DFT results

r²SCAN+rVV10 predicts that the reaction H* + H* → H2(g) (recombinative desorption) at two bonded surface atoms (In-H and N-H) on otherwise adsorbate-free InN(11-20) surface (1.40 nm² surface cell) has a transition-state interatomic distance of the H–H bond made in the reaction of 0.96 Å, a transition-state interatomic distance of the In–H bond broken in the reaction of 2.13 Å, a transition-state interatomic distance of the N–H bond broken in the reaction of 1.43 Å and a lower bound on ν‡ (imaginary mode, absolute value) of 1355 cm^-1.
r²SCAN+rVV10 predicts that the reaction PH2* + H* → PH* + H2(g) (elimination from an adsorbed fragment; the group's H leaves with the other site's H) at neighbouring atoms of two dimers in one row (Ge-PH2 and Ge-H) on Ge(001)-(2×1) with all other surface sites capped by H (2.56 nm² surface cell) has a transition-state interatomic distance of the H–H bond made in the reaction of 0.76 Å, a transition-state interatomic distance of the P–H bond broken in the reaction of 2.51 Å, a transition-state interatomic distance of the Ge–H bond broken in the reaction of 2.62 Å and a lower bound on ν‡ (imaginary mode, absolute value) of 146 cm^-1.